1. 2H-Si0.5Ge0.5: GGA-PBE energy per atom referenced to the R-3m structure 22.04 meV per atom
2. ordered Sc0.5Al0.5N [Pna21, No. 33]: GGA-PBE energy per atom referenced to the R-3m structure -13.66 meV per atom
3. ordered Sn0.5Ge0.5 [P63mc, No. 186]: PET-OMAD-S (machine-learned potential) energy per atom referenced to the R-3m structure -65.19 meV per atom
4. titanium monosulphide (TiS) [P63/mmc, No. 194]: MACE-MPA-0 (machine-learned potential) energy per atom referenced to the R-3m structure -77.18 meV per atom